Simulation summary

Calculations on La₂MoO₆ in I4₁/acd, #142 with r²SCAN+U yield a static dielectric constant κ of 15.0.
Calculations on ZnSc₃InGa₄TiO₁₅ in C2, #5 with r²SCAN yield a static dielectric constant κ of 22.5.